DFT results

| Crystal | Space group | Method | Remark | Energy of formation [eV/atom] |
|---|---|---|---|---|
| MgIn2GeN4 | I-42m | PBEsol | doubtful: two programs disagree under PBEsol | -0.30 |
| LaNbO4 | I41/amd | OFR2 | - | -3.21 |
| Mg2CdSc6In3 | C2/m | HSE06 | - | -0.38 |
| Na2LiTaSSe3 | Cm | r²SCAN | - | -1.20 |
| PbCdTe2 | P3m1 | rVV10 | - | -0.29 |
| RhNiP | F-43m | HSE06 | doubtful: it includes the strain energy of another functional's geometry | -0.75 |
| MnPd2PtO6 | Cmmm | OFR2 | - | -0.86 |
| ordered Cd0.4Hg0.4Zn0.2Se | R3m | PET-MAD-S 1.6 (machine-learned potential) | - | -0.56 |
| ordered Al0.25In0.75Se2 | Cm | optPBE-vdW | doubtful: it includes the strain energy of another functional's geometry | -0.41 |
| KLi2As | R-3m | HSE06 | - | -0.67 |
| HfTiCu | I4mm | WC | - | -0.12 |
| Pb2GeSSe2 | I4mm | MACE-MPA-0 (machine-learned potential) | - | -0.42 |
| Cd5MgS4Te2 | P3m1 | MACE-MPA-0 (machine-learned potential) | - | -0.68 |
| Li2RhO2F | P-3m1 | HSE06 | - | -1.95 |
| Sr2ZnAl3 | Cm | LDA | doubtful: it includes the strain energy of another functional's geometry | -0.28 |
| YAlP2 | P3m1 | LDA | doubtful: it includes the strain energy of another functional's geometry | -0.69 |